DFT results

## laurionite-type BaHOCl(010) surface, 4.8 Å film
r2SCAN results
IP: 6.3 eV

## ZnCu2GeTe4 (I-42m, tetragonal), vanadium dopant on a Ge site, 1 in 5
PET-OMat-S+D3(BJ) (machine-learned potential) results
energy of substitution: 0.4 eV